DFT results

Hf2Zr3N5 (space group R-3m), +1.2% uniaxial strain along [1-100] / GGA-PBEsol / mean lateral strain ε_lat: -0.340 %
cadmium telluride (space group P6₄22, no. 181), +1% uniaxial deformation along [0001] / GGA-PBEsol / mean lateral strain ε_lat: -0.396 %
Cu₂CoAl (space group P-3m1, no. 164), +1.5% uniaxial deformation along [0001] / GGA-PBE / mean lateral strain ε_lat: -0.320 %
alpha-Si3N4 (space group P31c), +0.8% uniaxial strain along [11-20] / GGA-PBE / mean lateral strain ε_lat: -0.193 %